Computed values

orthorhombic ZnNiGeO4 in Cmcm, no. 63
functional: MS2
remark: not the ground state; doubtful: it includes the strain energy of another functional's geometry
formation energy: -1.54 eV per atom

monoclinic intermetallic Fe2Pd6Ag in C2/m, no. 12, (1 0 0) surface, 8.1 Å film
functional: HSE12s
computed electronic band gap: 0.00 eV

orthorhombic PdHgRh2O6 (palladium mercury rhodium oxide) in Cmmm, no. 65, N_O (2-fold site), 1 in 18
functional: r²SCAN+D3(BJ)
density of electronic states g(E) within roughly 0.4 eV on either side of the Fermi level: 0.483 states/eV per atom

MgZnGe3O8 in Cm, neutral Mg interstitial, 26-atom cell, from the pure elements
functional: PET-OMat-S (machine-learned potential)
remark: doubtful: a label or description may not fit the structure that was computed
formation enthalpy: 0.20 eV

orthorhombic Lu4S3O4 in Amm2, no. 38
functional: DFT (PBEsol)
formation energy: -2.90 eV per atom

orthorhombic intermetallic FeSnPb in Ima2, no. 46
functional: SevenNet-l3i5 (machine-learned potential)
aggregate shear-wave velocity V_S: 1.330 km/s
θ_D from elastic constants: 162.6 K

rhombohedral Sn3Te4 (tin telluride) in R-3m, no. 166
functional: r²SCAN+rVV10
unit-cell parameter a: 4.340 angstrom
unit cell dimension c: 40.98 angstrom

monoclinic Sn2Pb3Se2Te3 in C2/m, no. 12, (1 0 0) surface, 12.8 Å film
functional: DFT (r2SCAN)
CBM depth below vacuum: 3.93 eV

Ta2MoVS8 in Pmm2, neutral H interstitial, 24-atom cell, from the pure elements
functional: BEEF-vdW
remark: doubtful: it includes the strain energy of another functional's geometry
formation enthalpy: 0.10 eV

monoclinic intermetallic Pt3Pd7 in C2/m, no. 12, (1 0 0) surface, 6.9 Å film
functional: DFT (PBEsol)
specific surface energy: 2.18 J/m^2

Ca2Ir2Ga in Immm
functional: PET-OMAD-S (machine-learned potential)
remark: without LO-TO splitting
highest phonon wavenumber at q = 0 (without LO–TO splitting): 233 cm^-1

wolframite-type gallium orthotantalate in P2/c, no. 13, (0 1 0) surface, 5.6 Å film
functional: HISS+SOC
remark: doubtful: the cells may differ in a second way, such as a distortion that only some of them made, so their differences needn't come from the stated change
IP: 9.24 eV

Zn3Cd5Hg2Se2Te8 in Pm
functional: r²SCAN0
remark: doubtful: it includes the strain energy of another functional's geometry
ΔH_mix relative to Cd4HgSeTe4 (R3m) and Zn4HgSeTe4 (R3m): 11.61 meV/atom

monoclinic Ba3Hg2P4 (barium mercury phosphide) in C2/m, no. 12
functional: PET-OMAD-S (machine-learned potential)
θ_D from elastic constants: 222.2 K

rhombohedral AuCrTe2 (gold chromium telluride) in R-3m, no. 166, (10-10) surface, 5.7 Å film
functional: DFT (PBEsol)
mean nearest-neighbor separation: 2.595 angstrom
geometric slab thickness excluding atomic radii: 4.726 angstrom
smallest interatomic separation: 2.580 angstrom

tetragonal intermetallic W2CoPt in I4/mmm, no. 139
functional: DFT (PBEsol)
density of electronic states g(E) within roughly 0.2 eV on either side of the Fermi level: 0.774 states/eV per atom
avg. Fermi velocity v_F: 4.369 10⁵ m/s
G_H: 139.7 GPa
modulus of elasticity (Hill average): 365.0 GPa
elastic stiffness coefficient c11: 401.9 GPa
elastic stiffness coefficient c12: 309.1 GPa

monoclinic intermetallic Pt5In in C2/m, no. 12, (0 1 0) surface, 8.5 Å film
functional: r²SCAN-L
workfunction: 5.15 eV

tetragonal Cs2PtH4 (cesium platinum hydride) in P4_2/mnm, no. 136, (1 0 0) surface, 12.2 Å film
functional: hybrid DFT (HSE06)
computed E_g (direct): 3.965 eV

monoclinic Rb2HOBr in P2_1/m, no. 11, (0 1 0) surface, 6.6 Å film
functional: hybrid DFT (HSE06)
computed electronic band gap: 4.17 eV

rhombohedral YSc4CuS8 (yttrium scandium copper sulfide) in R3m, no. 160, V_Sc (q = 0) (6-fold site), 28-atom cell, from the pure elements
functional: hybrid DFT (HSE06)
remark: doubtful: it includes the strain energy of another functional's geometry
formation enthalpy: 9.51 eV

orthorhombic LaFe2AlO6 (lanthanum iron aluminum oxide) in Imm2, no. 44, (1 0 0) surface, 5.6 Å film
functional: HSE03
total magnetic moment per atom: 1.00 μB per atom

monoclinic SnS (stannous sulfide) in P2_1/m, no. 11
functional: hybrid DFT (HSE06)
computed largest energy gap near the Fermi level: 0.666 eV
computed highest occupied to lowest unoccupied eigenvalue gap: 0.666 eV
expt.: SnS (Pnma): band gap 1.08 eV (300 K, optical absorption)

hcp Ba in P63/mmc, (0001) surface, 10.7 Å film
functional: DFT (PBEsol)
workfunction: 2.37 eV
expt.: Ba (Im-3m): work function 2.49 eV (polycrystal, averaged literature data)

monoclinic YHOSe in P2_1/m, no. 11
functional: HISS
computed electronic band gap: 3.46 eV

hexagonal intermetallic Zr6FeSn2 in P-62m, no. 189
functional: DFT (r2SCAN)
formation energy: -0.38 eV per atom

cubic intermetallic Rh7Sn in Fm-3m, no. 225, Si_Sn, 1 in 4
functional: hybrid DFT (HSE06)
substitution energy E_sub: -0.70 eV

tetragonal intermetallic MnRh5Cu2 in I4/mmm, no. 139
functional: DFT (PBEsol)
aggregate shear-wave velocity V_S: 3.263 km/s
θ_D from elastic constants: 462.8 K

tetragonal V3Si2 (vanadium silicide) in P4/mbm, no. 127, (1 0 0) surface, 6.3 Å film
functional: MS1
workfunction: 4.40 eV

tetragonal intermetallic Ta5Mo4Ni in P4/mmm, no. 123, (1 1 0) surface, 4.5 Å film
functional: hybrid DFT (HSE06)
workfunction: 4.54 eV

tetragonal intermetallic Nb2Cu in I4/mcm, no. 140
functional: DFT (r2SCAN)
unit-cell parameter a: 6.304 angstrom
unit cell dimension c: 4.837 angstrom
calculated density: 8.618 g/cm3
mean nearest-neighbor separation: 2.588 angstrom
smallest interatomic separation: 2.418 angstrom

Pt2Ag3 in R-3m, (10-11) surface, 4.8 Å film
functional: DFT (PBEsol)
density of electronic states g(E) within roughly 0.2 eV on either side of the Fermi level: 0.533 states/eV per atom

orthorhombic Rb2Li4SbBi in Pmm2, no. 25, V_Rb (q = 0) (site 2 of 2), 32-atom cell, from the pure elements
functional: SevenNet-0 (machine-learned potential)
formation enthalpy: 1.04 eV